Computed values

According to r²SCAN+rVV10, bis(ethylcyclopentadienyl)ruthenium adsorbed on a full inhibitor layer of iodoethane (bound by EtI → C2H4* + I* + ½ H2; 2.5 per nm²) on bare ruthenium(0001) (1.57 nm² cell) has a d_min(H_molecule–I_inhibitor) of 3.12 Å, an elevation of the precursor's Ru above the highest non-hydrogen atom of the undisturbed layer of 3.3 Å and a Q_Bader(adsorbate) of -0.04 e.